DFT results

compound  case  method  remark  ²⁵Mg A-tensor eigenvalue closest to zero [MHz]  magnesium-25 hyperfine interaction along the principal axis of second-strongest coupling [MHz]  largest-magnitude principal value of the ²⁵Mg hyperfine tensor [MHz]
4H-silicon carbide  Al_{Si}-Mg_{Si} associate, 4H polytype, charge -1, spin 1, on the hexagonal site of Si and the quasi-cubic site of Si, about Cs symmetry, nucleus: Mg with 4 C at 2.06 to 2.15 Å, part of the defect, 2.13 Å from the atom with the most spin  DFT-HSE06  the isotropic part lacks core polarization  2.67  4.48  8.97